Calculated properties

DFT-PBEsol gives Pb3SSeTe (space group P3m1) a hole effective mass (harmonic mean over directions) of 0.524 mₑ.
hybrid DFT (HSE06) gives Cu2HgSnTe3Se (space group Cm) a hole effective mass (harmonic mean over directions) of 0.137 mₑ and a mixing energy relative to Cu$_{2}$HgSnTe$_{4}$ and Cu$_{2}$HgSnSe$_{4}$ in the I$\bar{4}$2m structure of 7.731 meV/atom.
DFT (r2SCAN) predicts that cubic NaAg$_{2}$AlF$_{6}$ (space group Fm$\bar{3}$m) (remark: doubtful) has a hole effective mass (harmonic mean over directions) of 3.505 mₑ.
rVV10 predicts that trigonal TiSn$_{2}$S$_{3}$Se$_{3}$ (space group P3m1) (remark: doubtful: the gap is so narrow that the bands may be inverted) has a hole effective mass (harmonic mean over directions) of 0.196 mₑ.
DFT (r2SCAN) predicts that orthorhombic InSc$_{2}$Al$_{2}$N$_{5}$ (space group Imm2) (remark: doubtful) has a hole effective mass (harmonic mean over directions) of 1.118 mₑ.
DFT-PBEsol gives RbMgP (space group P4/nmm) a hole effective mass (harmonic mean over directions) of 0.705 mₑ, a G$_{H}$ of 19.61 GPa, an isotropic Young's modulus in the Voigt–Reuss–Hill (VRH) scheme of 47.75 GPa, an elastic stiffness constant C$_{11}$ of 72.73 GPa and an elastic stiffness constant C$_{12}$ of 9.10 GPa.
DFT-PBEsol predicts that orthorhombic ScIn$_{2}$N$_{3}$ (space group Imm2) has a hole effective mass (harmonic mean over directions) of 1.079 mₑ, a G$_{H}$ of 45.88 GPa, an isotropic Young's modulus in the Voigt–Reuss–Hill (VRH) scheme of 124.1 GPa, a Poisson's ratio (Voigt–Reuss–Hill average) of 0.352 and a polycrystalline longitudinal sound velocity of 5.863 km/s.
MS1 predicts that BaPtTeO6 (space group P312) has a hole effective mass (harmonic mean over directions) of 3.718 mₑ.
DFT (r2SCAN) predicts that Ca2CN2O (space group R-3m) has a hole effective mass (harmonic mean over directions) of 1.065 mₑ.
DFT-PBEsol predicts that tetragonal MgCdSn$_{2}$P$_{4}$ (space group I$\bar{4}$) has a hole effective mass (harmonic mean over directions) of 0.201 mₑ, a G$_{H}$ of 27.72 GPa, an isotropic Young's modulus in the Voigt–Reuss–Hill (VRH) scheme of 72.47 GPa, an elastic stiffness constant C$_{11}$ of 86.83 GPa and an elastic stiffness constant C$_{12}$ of 50.66 GPa.
DFT (r2SCAN) gives triclinic NbS$_{2}$F$_{2}$ (space group P$\bar{1}$) (remark: doubtful) a hole effective mass (harmonic mean over directions) of 3.632 mₑ.
DFT-PBEsol gives orthorhombic Li$_{2}$SnSSe$_{2}$ (space group Imm2) a hole effective mass (harmonic mean over directions) of 0.910 mₑ, a G$_{H}$ of 7.25 GPa, an isotropic Young's modulus in the Voigt–Reuss–Hill (VRH) scheme of 20.19 GPa, a Poisson's ratio (Voigt–Reuss–Hill average) of 0.392 and a polycrystalline longitudinal sound velocity of 3.301 km/s.
DFT (r2SCAN) gives tetragonal ZnCdHg$_{2}$Te$_{4}$ (space group P$\bar{4}$2m) a hole effective mass (harmonic mean over directions) of 0.089 mₑ.
TASK gives rhombohedral Ba$_{3}$La$_{4}$S$_{9}$ (space group R3) (remark: doubtful) a hole effective mass (harmonic mean over directions) of 1.236 mₑ.
DFT (LDA) gives tetragonal CaSnTe$_{2}$ (space group P4/mmm) a hole effective mass (harmonic mean over directions) of 0.058 mₑ.
TASK gives triclinic SrK$_{2}$SiS$_{3}$Se (space group P1) a hole effective mass (harmonic mean over directions) of 1.571 mₑ.
DFT-PBEsol gives trigonal AcScWO$_{6}$ (space group P312) a hole effective mass (harmonic mean over directions) of 0.958 mₑ, a G$_{H}$ of 50.42 GPa, an isotropic Young's modulus in the Voigt–Reuss–Hill (VRH) scheme of 133.9 GPa, an elastic stiffness constant C$_{11}$ of 237.8 GPa and an elastic stiffness constant C$_{12}$ of 121.9 GPa.
optB88-vdW predicts that orthorhombic KAuSeS (space group Pmc2$_{1}$) has a hole effective mass (harmonic mean over directions) of 1.745 mₑ and a mixing energy relative to KAuSe$_{2}$ and KAuS$_{2}$ in the P4/mbm structure of 4.403 meV/atom.
DFT (r2SCAN) gives orthorhombic Ba$_{2}$MgP$_{2}$ (space group Cmc2$_{1}$) a hole effective mass (harmonic mean over directions) of 0.568 mₑ.
DFT-PBEsol predicts that SrBiF5 (space group C2/c) has a hole effective mass (harmonic mean over directions) of 2.187 mₑ.
DFT (r2SCAN) predicts that tetragonal In$_{2}$GaAlSb$_{4}$ (space group P$\bar{4}$m2) has a hole effective mass (harmonic mean over directions) of 0.074 mₑ, a G$_{H}$ of 27.14 GPa, an isotropic Young's modulus in the Voigt–Reuss–Hill (VRH) scheme of 68.72 GPa, an elastic stiffness constant C$_{11}$ of 89.92 GPa and an elastic stiffness constant C$_{12}$ of 20.30 GPa.
DFT (r2SCAN) predicts that monoclinic Bi$_{4}$Te$_{4}$SeS (space group P2/m) has a hole effective mass (harmonic mean over directions) of 0.192 mₑ.
DFT (r2SCAN) gives InAlO3 (space group Pmn21) (remark: doubtful) a hole effective mass (harmonic mean over directions) of 2.893 mₑ.
DFT (r2SCAN) predicts that CsBaCO3F (space group P-6m2) (remark: doubtful: two programs disagree under PBEsol) has a hole effective mass (harmonic mean over directions) of 4.862 mₑ.